First-principles data

Within DFT (PBE), HfWMoC3 (P3m1) is found to have a density of states within about 0.2 eV of the Fermi level of 0.472 states/eV per atom. Experiment gives unstrained Pt (fcc, Fm-3m) a plasma energy of 5.15 eV (optical). Within DFT (PBEsol), fcc Pt (-0.8% [110] uniaxial strain) is found to have a density of states within about 0.2 eV of the Fermi level of 1.778 states/eV per atom, a mean Fermi velocity of 4.378 10⁵ m/s, a Drude plasma energy (mean over directions) of 8.892 eV, a resistivity times mean free path, ρλ (mean over directions) of 3.454 10⁻¹⁶ Ω m², an energy relative to the unstrained cell of 0.560 meV/atom and a uniaxial stress, positive in tension of -1.663 GPa. Within DFT-LDA, rocksalt HfC (Fm-3m) (shear strain of +4.5% between the [001] and [110] directions) is found to have a density of states within about 0.2 eV of the Fermi level of 0.145 states/eV per atom, a Drude plasma energy (mean over directions) of 3.561 eV, a resistivity times mean free path, ρλ (mean over directions) of 27.22 10⁻¹⁶ Ω m², an energy relative to the unstrained cell of 13.51 meV/atom and a shear stress of 7.987 GPa. Within WC, RhO2 (P42/mnm) is found to have a density of states within about 0.2 eV of the Fermi level of 0.597 states/eV per atom. Within BLYP, hcp Y (P6_3/mmc) (pressure: 3 GPa) is found to have a density of states within about 0.2 eV of the Fermi level of 1.883 states/eV per atom, a mean Fermi velocity of 2.661 10⁵ m/s, a Drude plasma energy (mean over directions) of 4.532 eV, a Drude plasma energy (in the basal plane) of 3.860 eV, a Drude plasma energy (along c) of 5.641 eV and a resistivity times mean free path, ρλ (mean over directions) of 8.773 10⁻¹⁶ Ω m². MgAlSi (P4/nmm) was studied in r2SCAN meta-GGA, where its density of states within about 0.2 eV of the Fermi level equals 0.346 states/eV per atom, its Drude plasma energy (mean over directions) equals 6.988 eV, its Drude plasma energy (in the basal plane) equals 7.842 eV, its Drude plasma energy (along c) equals 4.849 eV, its resistivity times mean free path, ρλ (mean over directions) equals 10.48 10⁻¹⁶ Ω m² and its resistivity times mean free path, ρλ (in the basal plane) equals 8.565 10⁻¹⁶ Ω m². LaSi2Ge2 (P-3m1) was studied in WC, where its density of states within about 0.2 eV of the Fermi level equals 0.550 states/eV per atom. RuIrGeSi (P4mm) was studied in r2SCAN+SOC, where its density of states within about 0.2 eV of the Fermi level equals 0.426 states/eV per atom and its mean Fermi velocity equals 5.224 10⁵ m/s. In the lab, CoAl (Pm-3m) shows a Young's modulus of 300 GPa. Within DFT (PBEsol), B2 CoAl (Pm-3m) is found to have a density of states within about 0.2 eV of the Fermi level of 0.414 states/eV per atom, a mean Fermi velocity of 3.067 10⁵ m/s, a shear modulus (Hill average) of 119.0 GPa, a Young's modulus (Hill average) of 296.4 GPa, a Poisson's ratio (Hill average) of 0.246 and a longitudinal speed of sound in a polycrystal of 7.459 km/s. TiMoCu2 (P-6m2) was studied in DFT (PBEsol), where its density of states within about 0.2 eV of the Fermi level equals 0.914 states/eV per atom, its Drude plasma energy (mean over directions) equals 5.313 eV, its Drude plasma energy (in the basal plane) equals 5.576 eV, its Drude plasma energy (along c) equals 4.743 eV, its resistivity times mean free path, ρλ (mean over directions) equals 7.609 10⁻¹⁶ Ω m² and its resistivity times mean free path, ρλ (in the basal plane) equals 6.758 10⁻¹⁶ Ω m². Within DFT-LDA, LiTlGe (F-43m) is found to have a density of states within about 0.2 eV of the Fermi level of 0.114 states/eV per atom. Li3Ga2 (R-3m) was studied in r2SCAN meta-GGA, where its density of states within about 0.2 eV of the Fermi level equals 0.175 states/eV per atom.